Simulation summary

r²SCAN+SOC gives TaTi3V6Cu2 [R3m, rhombohedral] (remark: doubtful: it includes the strain energy of another functional's geometry) a heat of formation of 0.00 eV/atom.
SCAN+rVV10 predicts that the (010) surface of HfNb2Sn [P21/m, monoclinic] (thickness t = 7.2 Å) (remark: doubtful: it includes the strain energy of another functional's geometry) has a surface formation energy of 2.32 J m-2.
DFT-PBEsol predicts that Cs4TeSe5 [Cm, monoclinic] has an average volume per atom of 36.5 A^3/atom.
hybrid DFT (HSE06) gives Sn incorporated on the vanadium sublattice in monazite-type LaVO4 (on 1 of 4 sublattice sites) (remark: doubtful: two programs disagree under PBEsol) a substitution energy of 7.06 eV.